Compound & Symmetry & Method & Energy of mixing from Sr and Ca in the P63/mmc structure [meV/atom] \\
\hline
CaSr$_3$ & P6$_3$/mmc & PBEsol & 7.816 \\